crystal & symmetry & method & result & experimental value \\
\hline
strontium copper oxide (Sr4CuO5) & I4/m, tetragonal & r2SCAN meta-GGA & density 5.236 g/cm³; mean distance to the nearest neighbour 2.318 Å; lattice constant a 7.784 Å; lattice constant c 5.171 Å; mean distance from the Sr site to its 6 nearest neighbours 2.547 Å & - \\
lithium barium niobium oxide (LiBa4Nb3O12) & Im-3m, cubic & HSE06 hybrid DFT & density 6.191 g/cm³; mean distance to the nearest neighbour 2.156 Å; lattice constant a 8.198 Å; mean distance from the Nb site to its 6 nearest neighbours 1.997 Å & - \\
Pb2SnSiP4 & I-4 & r2SCAN meta-GGA & density 5.678 g/cm³; mean distance to the nearest neighbour 2.455 Å; lattice constant a 6.822 Å; lattice constant c 8.611 Å; mean distance from the Pb site to its 4 nearest neighbours 2.952 Å & - \\
rubidium sodium manganese hydride (RbNaMnH6) & F-43m, cubic & DFT (PBEsol) & density 2.231 g/cm³; mean distance to the nearest neighbour 1.907 Å; lattice constant a 7.961 Å; mean distance from the Rb site to its 12 nearest neighbours 2.836 Å & - \\
InTaO4 (indium tantalate) & Cmcm, orthorhombic & HSE06 hybrid DFT & density 6.658 g/cm³; mean distance to the nearest neighbour 1.883 Å; lattice constant a 5.986 Å; lattice constant b 8.932 Å; lattice constant c 6.712 Å; mean distance from the Ta site to its 4 nearest neighbours 1.851 Å & - \\
rock-salt tin monosulfide & Fm-3m, cubic & r2SCAN meta-GGA & density 5.102 g/cm³; mean distance to the nearest neighbour 2.906 Å; lattice constant a 5.812 Å; mean distance from the Sn site to its 6 nearest neighbours 2.906 Å & a = 5.8 Å (NaCl type, 298 K); SnS (orthorhombic, Pnma): density = 5.22 g/cm³ (298 K) \\
barium ruthenium nitride (BaRuN3) & Pmc21, orthorhombic & r2SCAN meta-GGA & density 5.093 g/cm³; mean distance to the nearest neighbour 1.772 Å; lattice constant a 4.042 Å; lattice constant b 7.485 Å; lattice constant c 6.045 Å; mean distance from the Ru site to its 3 nearest neighbours 1.851 Å & - \\
Ta-Pd compound TaPd7 & Fm-3m, cubic & r2SCAN meta-GGA & density 12.70 g/cm³; mean distance to the nearest neighbour 2.776 Å; lattice constant a 7.852 Å; mean distance from the Pd site to its 12 nearest neighbours 2.776 Å & - \\
GeHf5N8 & F-43m, cubic & DFT (PBEsol) & density 10.25 g/cm³; mean distance to the nearest neighbour 2.038 Å; lattice constant a 8.872 Å; mean distance from the Hf site to its first shell of neighbours 2.158 Å & - \\
tantalum rhenium silicide (Ta3Re4Si) & Pmmm, orthorhombic & r2SCAN meta-GGA & density 17.61 g/cm³; mean distance to the nearest neighbour 2.681 Å; lattice constant a 3.171 Å; lattice constant b 4.430 Å; lattice constant c 8.831 Å; mean distance from the Ta site to its 8 nearest neighbours 2.730 Å & - \\
hafnium sulfide (Hf2S3) & C2/m, monoclinic & r2SCAN meta-GGA & density 7.664 g/cm³; lattice constant a 6.191 Å; lattice constant c 6.268 Å; β of the conventional cell 109.2 °; mean distance from the Hf site to its 6 nearest neighbours 2.553 Å & - \\
barium yttrium iron oxide (BaYFe4O7) & I-4, tetragonal & DFT (PBEsol) & density 5.371 g/cm³; mean distance to the nearest neighbour 2.014 Å; lattice constant a 6.192 Å; lattice constant c 9.058 Å; mean distance from the Y site to its 6 nearest neighbours 2.227 Å & - \\
Ti-Mo-Al compound Ti5Mo4Al & P4/mmm, tetragonal & r2SCAN meta-GGA & density 6.798 g/cm³; mean distance to the nearest neighbour 2.715 Å; lattice constant a 3.204 Å; lattice constant c 15.47 Å; mean distance from the Mo site to its 14 nearest neighbours 2.918 Å & - \\
AuIF6 & R-3, rhombohedral & DFT (PBEsol) & density 4.312 g/cm³; shortest distance from Au to another atom 2.367 Å & - \\
Ag2O (silver oxide) & Pnma, orthorhombic & r2SCAN meta-GGA & density 8.886 g/cm³; mean distance to the nearest neighbour 2.313 Å; lattice constant a 6.986 Å; lattice constant b 3.076 Å; lattice constant c 8.061 Å; mean distance from the Ag site to its first shell of neighbours 2.455 Å & Ag2O (Pn-3m): density = 7.1 g/cm³ (293 to 298 K) \\
sodium aluminum sulfide (NaAlS2) & R-3m, rhombohedral & HSE06 hybrid DFT & density 2.222 g/cm³; mean distance to the nearest neighbour 2.464 Å; lattice constant a 3.583 Å; lattice constant c 23.01 Å; mean distance from the Na site to its 2 nearest neighbours 2.553 Å & - \\